{"formula": "TaSnSe2S2", "case": "atomically thin sheet", "xc": "SevenNet-0 (machine-learned potential)", "mixing enthalpy ΔH_mix with respect to TaSnS4 and TaSnSe4 in the same 2D structure [meV/atom]": -10.90}